Calculated properties

Crystal  Space group  System  Theory  Remark  Result
sapphire (aluminium oxide)  -  palladium substitutional on aluminum, charge -1, spin 1, about C3 symmetry, nucleus: O with 4 Al at 1.82 to 2.01 Å, 4.22 Å from the atom with the most spin, mean of 3 alike  HSE06 hybrid DFT  -  smallest-magnitude principal value of the ¹⁷O hyperfine tensor -1.53 MHz; intermediate-magnitude principal value of the ¹⁷O hyperfine tensor -1.60 MHz; largest-magnitude principal value of the ¹⁷O hyperfine tensor -2.97 MHz; core contribution to the ¹⁷O Fermi contact term 0.27 MHz
low quartz (silicon dioxide)  -  complex of a sulfur substitutional on oxygen and a zirconium substitutional on silicon, charge +1, spin 1/2, about C1 symmetry, nucleus: O with 1 Si at 1.61 Å and 1 Zr at 1.94 Å, 2.82 Å from the atom with the most spin  HSE06 hybrid DFT  -  isotropic hyperfine interaction with the oxygen-17 nucleus -14.7 MHz; A$_{dip}$(¹⁷O) (A∥ = A$_{iso}$ + 2A_dip) -5.28 MHz; quadrupolar coupling constant χ of oxygen-17 -2.76 MHz; asymmetry parameter of the electric-field-gradient (EFG) tensor 0.22; net unpaired spin inside the atomic Voronoi polyhedron 0.034 electrons; PAW-sphere s spin population of the atom 0.002 electrons
2×1-reconstructed Si(100) with each dimer atom terminated by one H  -  reaction Si-H* + Cu(dmap)2 → Si-Cu(dmap)* + Hdmap (ligand exchange on a hydrogen-ended surface; dmap = 1-dimethylamino-2-propoxo), slab model with a 1.18 nm² lateral cell  rev-vdW-DF2//r²SCAN+rVV10  not checked against measurements; a lower path may exist; crowded by its periodic images; the saddle may be that of another motion  activation barrier relative to the adsorbed state 0.54 eV; relative energy of the transition state (zero = separated reactants) -0.12 eV; reverse activation energy from the adsorbed products 0.58 eV
amorphous In-Ga-Zn oxide (In:Ga:Zn = 1:2:1)  -  O atom (bonded to 1 In, 1 Ga and 1 Zn; 3.85 Å from the defect) at interstitial H (charge -1; as a hydroxyl; nearest metals Ga at 2.4 Å, Zn at 2.6 Å, In at 3.0 Å, Ga at 3.1 Å and Ga at 3.5 Å)  r2SCAN meta-GGA  such values missed their lab check; a learned potential made the glass; it may ionize in a larger cell; metals trap two of the electrons, and in HSE06 such forms are almost never as stable as charge +1  ¹⁷O quadrupolar coupling constant C_Q 5.38 MHz; EFG tensor asymmetry 0.59
β-Si$_3$N$_4$(0001) with 6.0 NH$_2$/nm² and 6.0 NH/nm²  -  band of the antisymmetric N-H stretch of weakly hydrogen-bonded NH2 bonded to Si (7 modes per cell) at the reacting site before the step N-H* + HfI4 → N-HfI3* + HI, computational cell 1.5 nm² in area  r²SCAN+rVV10  such values missed their lab check in r2SCAN+rVV10; rough for a hydrogen-bonded group  fundamental frequency in the Morse oscillator model 3441 1/cm
COOH(ads) → CO(ads) + OH(ads) on mixed-terminated (Si/Ti) Ti$_5$Si$_3$(0001)  -  -  optB88-vdW//rev-vdW-DF2  not checked against measurements; the program warned about an electronic state  reaction energy with each species adsorbed separately -2.28 eV
zinc-blende gallium(III) phosphide  -  complex of a magnesium substitutional on gallium and a phosphorus monovacancy, charge +1, spin 1/2, about C3v symmetry, nucleus: Ga with 4 P at 2.36 to 2.39 Å, 3.67 Å from the atom with the most spin, mean of 3 alike  DD-PBE0 on HSE06 geometries  this charge is never the stable one  net unpaired spin inside the atomic Voronoi polyhedron 0.006 electrons
3C-SiC  F-43m  B on C's site next to interstitial H, 3C polytype, charge 0, C2v symmetry, local vibrational mode: the 3rd highest of 3, in a phonon gap  r2SCAN meta-GGA  -  fraction of the mode's kinetic energy localized on the defect's B atom 0.55; greater of the fractional contributions to the mode kinetic energy from the 2 Si neighbours 1.94 Å away from the B of the defect 0.08; lesser of the fractional contributions to the mode kinetic energy from the 2 Si neighbours 1.94 Å away from the B of the defect 0.08; fraction of the mode's kinetic energy localized on the defect's H atom 0.05; angle between ⟨100⟩ and the displacement of the defect B atom 0 degrees
tungsten monocarbide  P-6m2, hexagonal  B at a vacancy trap on the W sublattice  r²SCAN+rVV10 on rescaled r²SCAN geometries  not checked against measurements  log₁₀(N$_{vac}$/N$_{host}$) for a trapped B fraction of 0.5 at T = 100 °C -27.0; log₁₀(N$_{vac}$/N$_{host}$) for a trapped B fraction of 0.5 at T = 400 °C -15.6; log₁₀(N$_{vac}$/N$_{host}$) for a trapped B fraction of 0.5 at T = 800 °C -10.3
solid Al2(NMe2)4(Me)2  -  hypothetical molecular solid isotypic with the gallium analogue, ordered approximant of a disordered crystal, P21/c, Z(primitive) = 4  rev-vdW-DF2  this method missed its lab check on differences between like compounds; melting and decomposition are ignored; this method overstates metal-organics' vapor pressures, on average over tenfold; this functional's sublimation energies depend on the pseudopotentials  log10(p$_{vap}$/Pa) at 25 °C -1.9; log10(p$_{vap}$/Pa) at 50 °C -0.5; log10(p$_{vap}$/Pa) at 100 °C 1.7; log10(p$_{vap}$/Pa) at 150 °C 3.4; T$_{sub}$ at a vapor pressure of 1 Torr 384 K
cyclo[CCHCHCHCH] adsorbed on Ru/Si-terminated CsCl-type RuSi(110) precovered with 14.4 Si per nm²  -  0.97 nm² cell  rev-vdW-DF2  -  net atoms-in-molecules (AIM) charge of the adsorbate -1.29 e; adsorption-induced work function shift Δφ -0.09 eV; highest harmonic wavenumber of the adsorbate 3143 1/cm
wurtzite aluminium nitride  -  osmium substitutional on aluminum, charge +3, spin 1, about C3v symmetry, nucleus: Al with 4 N at 1.86 to 2.01 Å, 3.23 Å from the atom with the most spin, mean of 3 alike  PBEsol on HSE06 geometries  -  e²qQ/h of ²⁷Al 11.0 MHz; net unpaired spin inside the atomic Voronoi polyhedron 0.015 electrons